Simulation summary

Q: What does binary-encounter-Bethe (BEB) theory on G0W0 levels//ωB97X-D3(BJ) give for gaseous tBuCOOH (name: pivalic acid) (remark: not checked against measurements)?
A: The total electron-impact ionization cross section Q_ion(100 eV) is 16.2 Å², the total electron-impact ionization cross section Q_ion(200 eV) is 13.2 Å², the total electron-impact ionization cross section Q_ion(500 eV) is 7.90 Å² and the total electron-impact ionization cross section Q_ion(1000 eV) is 4.83 Å².

Task: estimate the binary-encounter-Bethe (BEB) theory on G0W0 levels//ωB97X-D3(BJ) result for gaseous CrO3 (name: chromium trioxide) (remark: not checked against measurements).
Answer: total electron-impact ionization cross section Q_ion(100 eV) 7.83 Å², total electron-impact ionization cross section Q_ion(200 eV) 6.97 Å², total electron-impact ionization cross section Q_ion(500 eV) 4.51 Å² and total electron-impact ionization cross section Q_ion(1000 eV) 2.85 Å²

Q: What does binary-encounter-Bethe (BEB) theory on Hartree-Fock orbitals with an ωB97M-V threshold give for gaseous CuF(hfac) (name: fluoro(hexafluoroacetylacetonato)copper) (remark: not checked against measurements)?
A: The total electron-impact ionization cross section Q_ion(100 eV) is 17.3 Å², the total electron-impact ionization cross section Q_ion(200 eV) is 16.4 Å², the total electron-impact ionization cross section Q_ion(500 eV) is 11.1 Å² and the total electron-impact ionization cross section Q_ion(1000 eV) is 7.21 Å².

Task: estimate the binary-encounter-Bethe (BEB) theory on G0W0 levels//ωB97X-D3(BJ) result for gaseous NbCl5(NHMe2) (name: pentachloro(dimethylamine)niobium) (remark: not checked against measurements).
Answer: total electron-impact ionization cross section Q_ion(100 eV) 29.5 Å², total electron-impact ionization cross section Q_ion(200 eV) 22.9 Å², total electron-impact ionization cross section Q_ion(500 eV) 13.2 Å² and total electron-impact ionization cross section Q_ion(1000 eV) 7.93 Å²

Task: estimate the binary-encounter-Bethe (BEB) theory on G0W0 levels//ωB97X-D3(BJ) result for gaseous SiH2ClBr (name: bromochlorosilane) (remark: not checked against measurements).
Answer: total electron-impact ionization cross section Q_ion(100 eV) 10.6 Å², total electron-impact ionization cross section Q_ion(200 eV) 7.97 Å², total electron-impact ionization cross section Q_ion(500 eV) 4.46 Å² and total electron-impact ionization cross section Q_ion(1000 eV) 2.65 Å²

Task: estimate the binary-encounter-Bethe (BEB) theory on G0W0 levels//ωB97X-D3(BJ) result for gaseous SiMe2Br2 (name: dibromodimethylsilane) (remark: not checked against measurements).
Answer: total electron-impact ionization cross section Q_ion(100 eV) 16.9 Å², total electron-impact ionization cross section Q_ion(200 eV) 12.7 Å², total electron-impact ionization cross section Q_ion(500 eV) 7.18 Å² and total electron-impact ionization cross section Q_ion(1000 eV) 4.28 Å²

Task: estimate the binary-encounter-Bethe (BEB) theory on G0W0 levels//ωB97X-D3(BJ) result for gaseous ScCl2(OiPr) (name: dichloro(isopropoxo)scandium) (remark: not checked against measurements).
Answer: total electron-impact ionization cross section Q_ion(100 eV) 20.0 Å², total electron-impact ionization cross section Q_ion(200 eV) 15.9 Å², total electron-impact ionization cross section Q_ion(500 eV) 9.30 Å² and total electron-impact ionization cross section Q_ion(1000 eV) 5.63 Å²

Q: What does binary-encounter-Bethe (BEB) theory on G0W0 levels//ωB97X-D3(BJ) give for gaseous SO2(OH) (name: hydroxodioxosulfur) (remark: not checked against measurements)?
A: The total electron-impact ionization cross section Q_ion(100 eV) is 7.48 Å², the total electron-impact ionization cross section Q_ion(200 eV) is 6.46 Å², the total electron-impact ionization cross section Q_ion(500 eV) is 4.05 Å² and the total electron-impact ionization cross section Q_ion(1000 eV) is 2.52 Å².

Task: estimate the binary-encounter-Bethe (BEB) theory on G0W0 levels//ωB97X-D3(BJ) result for gaseous ScCl3(py) (name: trichloro(pyridine)scandium) (remark: not checked against measurements).
Answer: total electron-impact ionization cross section Q_ion(100 eV) 25.6 Å², total electron-impact ionization cross section Q_ion(200 eV) 20.1 Å², total electron-impact ionization cross section Q_ion(500 eV) 11.7 Å² and total electron-impact ionization cross section Q_ion(1000 eV) 7.06 Å²

Task: estimate the binary-encounter-Bethe (BEB) theory on G0W0 levels//ωB97X-D3(BJ) result for gaseous SiCl2Br2 (name: dibromodichlorosilane) (remark: not checked against measurements).
Answer: total electron-impact ionization cross section Q_ion(100 eV) 16.4 Å², total electron-impact ionization cross section Q_ion(200 eV) 12.4 Å², total electron-impact ionization cross section Q_ion(500 eV) 6.96 Å² and total electron-impact ionization cross section Q_ion(1000 eV) 4.14 Å²

Q: What does binary-encounter-Bethe (BEB) theory on G0W0 levels//ωB97X-D3(BJ) give for gaseous Al(GeH3)Cl2 (name: dichloro(germyl)aluminium) (remark: not checked against measurements)?
A: The total electron-impact ionization cross section Q_ion(100 eV) is 13.4 Å², the total electron-impact ionization cross section Q_ion(200 eV) is 9.97 Å², the total electron-impact ionization cross section Q_ion(500 eV) is 5.55 Å² and the total electron-impact ionization cross section Q_ion(1000 eV) is 3.29 Å².

Q: What does binary-encounter-Bethe (BEB) theory on G0W0 levels//ωB97X-D3(BJ) give for gaseous B(SiCl3)Cl2 (name: dichloro(trichlorosilyl)borane) (remark: not checked against measurements)?
A: The total electron-impact ionization cross section Q_ion(100 eV) is 20.0 Å², the total electron-impact ionization cross section Q_ion(200 eV) is 15.3 Å², the total electron-impact ionization cross section Q_ion(500 eV) is 8.72 Å² and the total electron-impact ionization cross section Q_ion(1000 eV) is 5.21 Å².

Task: estimate the binary-encounter-Bethe (BEB) theory on G0W0 levels//ωB97X-D3(BJ) result for gaseous CdH2 (name: cadmium dihydride) (remark: not checked against measurements).
Answer: total electron-impact ionization cross section Q_ion(100 eV) 5.45 Å², total electron-impact ionization cross section Q_ion(200 eV) 4.52 Å², total electron-impact ionization cross section Q_ion(500 eV) 2.82 Å² and total electron-impact ionization cross section Q_ion(1000 eV) 1.77 Å²

Q: What does binary-encounter-Bethe (BEB) theory on G0W0 levels//ωB97X-D3(BJ) give for gaseous CFBr2I (name: dibromofluoroiodomethane) (remark: not checked against measurements)?
A: The total electron-impact ionization cross section Q_ion(100 eV) is 15.2 Å², the total electron-impact ionization cross section Q_ion(200 eV) is 11.7 Å², the total electron-impact ionization cross section Q_ion(500 eV) is 6.72 Å² and the total electron-impact ionization cross section Q_ion(1000 eV) is 4.04 Å².

Q: What does binary-encounter-Bethe (BEB) theory on G0W0 levels//ωB97X-D3(BJ) give for gaseous ScCl3(PMe3) (name: trichloro(trimethylphosphine)scandium) (remark: not checked against measurements)?
A: The total electron-impact ionization cross section Q_ion(100 eV) is 25.8 Å², the total electron-impact ionization cross section Q_ion(200 eV) is 19.9 Å², the total electron-impact ionization cross section Q_ion(500 eV) is 11.4 Å² and the total electron-impact ionization cross section Q_ion(1000 eV) is 6.86 Å².

Q: What does binary-encounter-Bethe (BEB) theory on G0W0 levels//ωB97X-D3(BJ) give for gaseous IrO2H (name: hydridodioxoiridium) (remark: not checked against measurements)?
A: The total electron-impact ionization cross section Q_ion(100 eV) is 8.50 Å², the total electron-impact ionization cross section Q_ion(200 eV) is 7.22 Å², the total electron-impact ionization cross section Q_ion(500 eV) is 4.49 Å² and the total electron-impact ionization cross section Q_ion(1000 eV) is 2.79 Å².